Q: What does DFT-r2SCAN give for Li4O(OH)2 [I4/mmm, no. 139]?
A: The magnetization M is 0.00 μB per atom.

Q: What does r²SCAN give for MoSe2 doped to 10^19.6 cm⁻³ with niobium, grown at 900 °C in 10^−3.5 bar of hydrogen with the anion chemical potential a fraction 0.3 of the way from the anion-poor to the anion-rich limit, and subsequently annealed at 425 °C (remark: in holes, at the solubility limit)?
A: The base-10 logarithm of the doping limit per cm³ is 20.85.

Task: estimate the PBE-D4 result for Be-ZIF (2-H, 4-H, 5-H).
Answer: ρ 0.767 g/cm3 and diameter of the largest included sphere (Di) 11.1 angstrom

Task: estimate the DFT-r2SCAN result for TlCdHfF7 [Cmcm, no. 63].
Answer: magnetization M 0.00 μB per atom

Q: What does r²SCAN+rVV10 give for PbTeI2 [P21/m, no. 11]?
A: The ρ is 5.18 g/cm3, the energy above the lowest-energy combination of other phases is 117 meV/atom, the cohesive energy is 2.56 eV atom⁻¹ and the DOS at EF is 0.18 per eV per atom.

Q: What does DFT-r2SCAN give for KHgF3 [R3m]?
A: The energy above the lowest-energy combination of other phases is 25 meV/atom.

Task: estimate the r²SCAN+rVV10 result for the (101) Pd4PbGeAs2 surface [Imm2, no. 44] (another cut).
Answer: surface formation energy 1.02 J m-2

Task: estimate the DFT-r2SCAN result for Rh2TiAl [Fm-3m, no. 225].
Answer: atomic volume 14.0 Å³ per atom